Computed values

crystal, space group, system, experiment, method, computed band gap [eV]
cubic zirconium, #225, -, "Zr (phase not stated): band gap = 0 eV (a metal, no gap)", LDA, 0.00
(110)-oriented orthorhombic Zr2Co3Si4 surface, #64, 9.6-Å-thick slab, -, HSE12, 0.00